According to rev-vdW-DF2, the band of the O-H stretch of OH bonded to Hf (the highest in wavenumber of 3 such; one mode per cell) at the reacting site before the step Hf-O-H* + TiCl4 → Hf-O-TiCl3* + HCl (earlier: HfCl4 binds at O-H and loses Cl as HCl, then H2O replaces the grafted group's Cl with OH, releasing HCl (three times)) on α-cristobalite SiO2(101) with a single-silanol density of 4.9 nm⁻² (cell area 1.6 nm²) (remark: such values missed their lab check in r2SCAN+rVV10) has a wave number (harmonic) of 3804 cm⁻¹.